Computed values

Q: What does r²SCAN give for Ba5LaO6 (C2/m, No. 12)?
A: The dω/dP of the highest-frequency phonon is 5.4 cm-1/GPa, the γ_i of the highest-frequency mode is 1.17, the minimum mode Grüneisen parameter for frequencies at or above 50 cm-1 is 0.9 and the K is 81 GPa.